Calculations on an inhibitor layer of 1,3-dimethylimidazol-2-ylidene (bound by IMe → C5H7N2* + ½ H2) on Ru(0001) (clean surface) (lateral cell area 1.57 nm², 0.6 molecules per square nanometre) with r2SCAN+rVV10 yield a mean C-Ru bond length to the surface of 2.09 Å, an average total Bader charge of the largest chemisorbed fragment of a molecule of -0.17 e and a change in the cell's dipole moment from the uninhibited surface (positive if its positive end points outward) of 0.89 e Å.